Simulation summary

formula & symmetry & case & functional & remark & result \\
\hline
Sr4Pd8Bi3Sb & Fmm2 & -3% biaxial strain in the (010) plane & HSE & - & density of states within about 0.4 eV of the Fermi level 0.339 states/eV per atom; energy relative to the unstrained cell 14.57 meV/atom; mean in-plane stress, positive in tension -3.119 GPa \\
RuCoNi$_{2}$Si$_{8}$ & R-3m, No. 166 & 12 GPa & r2SCAN+rVV10+SOC & - & density of states within about 0.4 eV of the Fermi level 0.224 states/eV per atom \\
TaNb$_{10}$ & C2/m, No. 12 & biaxially strained by +1.5% in the (001) plane & BEEF-vdW & - & density of states within about 0.4 eV of the Fermi level 1.418 states/eV per atom \\
Hf5SSe5Te4 & P3m1 & - & HSE06+D3(BJ) & - & density of states within about 0.4 eV of the Fermi level 0.158 states/eV per atom \\
Ba$_{3}$NiRu$_{2}$Ir$_{3}$As$_{6}$ & F222, No. 22 & biaxially strained by +2.4% in the (100) plane & GGA-PBEsol & - & density of states within about 0.4 eV of the Fermi level 0.608 states/eV per atom; energy relative to the unstrained cell 11.61 meV/atom; mean in-plane stress, positive in tension 3.530 GPa \\
Zr$_{4}$Ni$_{5}$Ag$_{3}$Sn$_{4}$ & P-43m, No. 215 & - & vdW-DF2 & - & density of states within about 0.4 eV of the Fermi level 0.450 states/eV per atom \\
ordered WPbS$_{2.5}$Se$_{1.5}$ & P3m1, No. 156 & lattice parameters set to W$_{2}$Sn$_{2}$S$_{5}$Se$_{3}$ values & rev-vdW-DF2 & doubtful: a control may not isolate what it is meant to, or may not be quite as described & density of states within about 0.4 eV of the Fermi level 0.565 states/eV per atom \\
ordered Ta$_{0.5}$Nb$_{0.5}$Mo$_{6}$ & R-3, No. 148 & biaxially strained by +0.75% in the (0001) plane & GGA-PBEsol & - & density of states within about 0.4 eV of the Fermi level 0.562 states/eV per atom; energy relative to the unstrained cell 2.301 meV/atom; mean in-plane stress, positive in tension 3.053 GPa \\